Calculated properties

SnSiO4 [I41md] was studied in vdW-DF2, where its hole mass (harmonic mean over directions) equals 1.467 m_e.
K2CuSb [Cmcm, orthorhombic] was studied in WC, where its hole mass (harmonic mean over directions) equals 1.296 m_e.
Within DFT (r2SCAN), SrTiO3 [R3m] (remark: doubtful) is found to have a hole mass (harmonic mean over directions) of 1.151 m_e.
AlSc3O6 [R3, rhombohedral] was studied in DFT-PBEsol (remark: doubtful), where its hole mass (harmonic mean over directions) equals 1.427 m_e.
cubic double perovskite Rb2KBiF6 was studied in DFT-PBEsol, where its hole mass (harmonic mean over directions) equals 1.890 m_e.
Within mBJ, Ga5ScN6 [R3, rhombohedral] is found to have a hole mass (harmonic mean over directions) of 0.741 m_e.
Within RPBE, CuPt-ordered GaP0.5As0.5 is found to have a hole mass (harmonic mean over directions) of 0.103 m_e.
A two-dimensional structure of SnPtS2Se2 was studied in PW91, where its hole mass (harmonic mean over directions) equals 0.411 m_e.
cubic BaZrO3 [Pm-3m] (+2.25% uniaxial strain along [001], other dimensions held) was studied in DFT (r2SCAN) (remark: doubtful), where its hole mass (harmonic mean over directions) equals 1.318 m_e.
InAlO3 [R32] (+2.25% uniaxial strain along [0001], other dimensions held) was studied in DFT-PBEsol (remark: doubtful), where its hole mass (harmonic mean over directions) equals 1.728 m_e.
Within DFT-PBEsol, ordered Ta0.5Nb0.5N [Imm2, orthorhombic] is found to have a hole mass (harmonic mean over directions) of 0.160 m_e, a shear modulus (Hill average) of 259.8 GPa, a Young's modulus (Hill average) of 625.1 GPa, a Poisson's ratio (Hill average) of 0.203 and a longitudinal speed of sound in a polycrystal of 7.698 km/s.
Within DFT (r2SCAN), TiP2S6 [Fdd2, orthorhombic] is found to have a hole mass (harmonic mean over directions) of 1.476 m_e.
Within DFT (LDA), a two-dimensional structure of InTe (indium monotelluride) (+2% in-plane biaxial strain) is found to have a hole mass (harmonic mean over directions) of 2.523 m_e, an energy relative to the unstrained cell of 5.930 meV/atom and a mean in-plane stress, positive in tension of 1.159 N/m.
AlGaHfMoO8 [Cm, monoclinic] (+2.4% (010) biaxial strain) was studied in GLLB-SC (remark: doubtful), where its hole mass (harmonic mean over directions) equals 7.144 m_e.
Within DFT-PBE, PbAl2TiO6 [R32, rhombohedral] (at a pressure of 6 GPa) is found to have a hole mass (harmonic mean over directions) of 1.657 m_e.
Within DFT-PBEsol, α-boron suboxide (remark: doubtful) is found to have a hole mass (harmonic mean over directions) of 0.542 m_e.
ordered Ca0.5Sr0.5TiO3 [Pmm2, orthorhombic] (-0.5% (001) biaxial strain) was studied in DFT-PBE (remark: doubtful), where its hole mass (harmonic mean over directions) equals 1.366 m_e.
4H-SiC [P63mc] (+2% biaxial strain in the (0001) plane, other dimensions held) was studied in DFT-PBE, where its hole mass (harmonic mean over directions) equals 0.507 m_e, its energy relative to the unstrained cell equals 14.63 meV/atom and its mean in-plane stress, positive in tension equals 10.77 GPa. As measured, unstrained SiC (4H, P63mc) has a hole mass of 1 m_e (density-of-states).
ordered ThNBr0.5Cl0.5 [P21/m, monoclinic] (-3% (001) biaxial strain) was studied in DFT (r2SCAN) (remark: doubtful), where its hole mass (harmonic mean over directions) equals 1.135 m_e.
Within DFT (r2SCAN), ScTaO4 (scandium tantalate) [P21, monoclinic] (remark: doubtful) is found to have a hole mass (harmonic mean over directions) of 3.305 m_e.
YSc2N3 [P-3m1, trigonal] was studied in mBJ, where its hole mass (harmonic mean over directions) equals 0.397 m_e.
ordered Cs0.5Na0.5F [P4/mmm, tetragonal] was studied in revPBE (remark: doubtful), where its hole mass (harmonic mean over directions) equals 1.394 m_e.
Within vdW-DF-C09, Mg4SnSe4Te [R3m, rhombohedral] is found to have a hole mass (harmonic mean over directions) of 0.626 m_e.
Within GLLB-SC, ordered Ba0.5Sr0.5HfO3 [P4/mmm, tetragonal] (ε_biax = +2% in the (100) plane, all other strains zero) (remark: doubtful) is found to have a hole mass (harmonic mean over directions) of 1.515 m_e.
Within DFT-PBEsol, Hf2TiGeO8 [P2] (+1.5% uniaxial strain along [001], other dimensions held) (remark: doubtful) is found to have a hole mass (harmonic mean over directions) of 2.432 m_e.
GaB3P4 [P-43m, cubic] was studied in DFT-PBE, where its hole mass (harmonic mean over directions) equals 0.246 m_e, its shear modulus (Hill average) equals 110.5 GPa, its Young's modulus (Hill average) equals 258.8 GPa, its elastic constant C11 equals 251.8 GPa and its elastic constant C12 equals 70.69 GPa.
Within DFT-PBEsol, BaB2ZrO6 [R-3, rhombohedral] (-1% (0001) biaxial strain) (remark: doubtful) is found to have a hole mass (harmonic mean over directions) of 4.258 m_e.
PbHgTe2 [R3m, rhombohedral] was studied in DFT (LDA), where its hole mass (harmonic mean over directions) equals 0.397 m_e.
Within DFT-PBE, Ba2ScTaO6 [Pmm2, orthorhombic] is found to have a hole mass (harmonic mean over directions) of 1.675 m_e.
Within optB88-vdW, LaOH [Fddd, orthorhombic] (at a pressure of 9 GPa) is found to have a hole mass (harmonic mean over directions) of 1.076 m_e.
Sc3YAl2N6 [C2/m] was studied in DFT-PBE, where its hole mass (harmonic mean over directions) equals 0.364 m_e.
ordered Sn0.5Ge0.25Si0.25O2 [I-4, tetragonal] was studied in DFT-PBEsol (remark: doubtful), where its hole mass (harmonic mean over directions) equals 9.312 m_e.